Simulation summary

Calculations on orthorhombic SnCdS2 (Amm2, orthorhombic) with rVV10 yield a formation energy of -0.50 eV/atom.
Calculations on tetragonal AgTiHf (P4/nmm, tetragonal) with DFT (PBEsol) yield a N(E) within ~0.2 eV of EF of 1.022 states/eV per atom and a total energy with respect to the I4mm structure of 80.34 meV per atom.
Calculations on hexagonal PtMgO3 (P6_322, hexagonal) with GW (G₀W₀@r2SCAN) yield a calculated band-gap energy of 3.79 eV.
With r2SCAN+D3(BJ), we obtain for orthorhombic Zr2I5Br (Amm2, orthorhombic) a B0 of 12 GPa.
Calculations on monoclinic W2Se (C2/m, monoclinic) with DFT (PBEsol) yield an atomic volume of 17.6 A^3/atom.
Calculations on tetragonal IrFeO4 (I4_1md, tetragonal) with vdW-DF yield a N(E) within ~0.4 eV of EF of 0.500 states/eV per atom and a maximum site-projected spin moment of 1.089 μ_B.
Calculations on Al2Cr2C3 (C2/m) with OFR2 yield an atomic volume of 10.4 A^3/atom.
Calculations on Sc5FePd4 (P4/mmm) with r2SCAN+rVV10 yield a N(E) within ~0.2 eV of EF of 0.472 states/eV per atom.